First-principles data

Crystal & Symmetry & System & Theory & net magnetic moment μ [μ_B/atom] \\
\hline
V$_3$Ir$_3$Ge$_2$Si & No. 189 & - & r2SCAN meta-GGA & 0.7 \\
TiWMoCo & No. 44 & +1% uniaxial deformation along [010] & r2SCAN meta-GGA & 0.4 \\
LaIrSbO$_6$ & No. 149 & under biaxial strain of -4.5% in the (0001) plane & DFT-LDA & 0.1 \\
MnCo & No. 221 & +3% uniaxial deformation along [001] & MS1 & 2.0 \\